First-principles data

## zinc-blende InAs
DFT (r2SCAN) results
electron-phonon coupling λ with 0.1 electrons per atom in r2SCAN: 0.47
logarithmic mean energy of the phonons that couple with 0.1 electrons per atom in r2SCAN: 7.4 meV
superconducting temperature by anisotropic theory with 0.1 electrons per atom in r2SCAN: 0.7 K
superconducting temperature with 0.1 electrons per atom in r2SCAN: 0.6 K

## NaLi2Bi (Fm-3m)
DFT (r2SCAN) results
electron-phonon coupling λ with 0.1 electrons per atom in r2SCAN: 0.45
logarithmic mean energy of the phonons that couple with 0.1 electrons per atom in r2SCAN: 11.9 meV
superconducting temperature by anisotropic theory with 0.1 electrons per atom in r2SCAN: 1.3 K
superconducting temperature with 0.1 electrons per atom in r2SCAN: 0.8 K